Calculations on a Sb-on-Te substitution in Cu$_{2}$ZnSiS$_{2}$Te$_{2}$ (C2, monoclinic) (1/8 substitution) with SevenNet-l3i5 (machine-learned potential) yield a substitution energy E$_{sub}$ of 0.71 eV.
With HSE06, we obtain for an Al-on-Si substitution in barium gallium silicide (Ba$_{3}$Ga$_{2}$Si$_{2}$) (C2/m, monoclinic) (1/10 substitution) (remark: doubtful: it includes the strain energy of another functional's geometry) a substitution energy E$_{sub}$ of 0.64 eV.
With rVV10, we obtain for a Cl-on-Te substitution (next to 5 Pb and 1 Sn) in lead tin telluride (Pb$_{6}$SnTe$_{7}$) (R$\bar{3}$, rhombohedral) (1/14 substitution) (remark: doubtful: it includes the strain energy of another functional's geometry) a substitution energy E$_{sub}$ of -0.92 eV.
Calculations on Pb substituting for Ti in Ti2NAs (P63/mmc) (1 in 16) with vdW-DF-cx (remark: doubtful: it includes the strain energy of another functional's geometry) yield a substitution energy E$_{sub}$ of 6.88 eV.
Calculations on a Li-on-Si substitution (site 2 of 2) in moganite (SiO$_{2}$) (1/18 substitution) with PET-OMat-S+D3(BJ) (machine-learned potential) yield a substitution energy E$_{sub}$ of 10.27 eV.
Calculations on an As-on-Sb substitution in Ti$_{2}$SbS (R3m, rhombohedral) (1/16 substitution) with PET-OMat-S (machine-learned potential) yield a substitution energy E$_{sub}$ of -0.52 eV.
With r2SCAN+SOC, we obtain for a Pb-on-In substitution (site 2 of 5) in In$_{5}$GaP$_{4}$Sb$_{2}$ (Cm, monoclinic) (1/15 substitution) a substitution energy E$_{sub}$ of 1.53 eV.
With vdW-DF2, we obtain for Pt substituting for Rh in KRhO2 (R-3m) (1 in 7) a substitution energy E$_{sub}$ of 1.78 eV.